First-principles data

When a surface Ni atom (bonded to 4 Si, and to F of the adsorbate; 0.1 Å above the adsorbate-free surface's top heavy atom) beside intact adsorbed SF4 on clean NiSi(010) surface (indexed in Pnma with b as the shortest axis) (adsorption density 0.89 nm⁻²) is calculated with r2SCAN ΔSCF on r2SCAN+rVV10 geometries (remark: its lab check passed, but had no case like this; the thin slab distorts; the surface is metastable, as it has a lower form; at best metastable, as a reacted form is lower), the binding energy offset of the nickel 2p3/2 photoemission peak from the substrate's own peak is -0.93 eV, the Ni 2p3/2 BE shift from the substrate line (initial-state part only) is -0.86 eV and the core-hole screening contribution to the Ni 2p3/2 BE shift relative to the substrate signal is -0.07 eV.